First-principles data

compound & space group & system & theory & e²qQ/h of ²⁷Al [MHz] & Voronoi spin population of the atom [electrons] \\
\hline
wurtzite AlN & P63mc & C on N's site next to Ge on Al's site, charge +1, spin 1/2, about Cs symmetry, nucleus: Al with 3 N at 1.87 to 1.91 Å and 1 C at 1.97 Å, 1.97 Å from the atom with the most spin, mean of 2 alike & DD-PBE0 on HSE06 geometries & 3.79 & 0.013 \\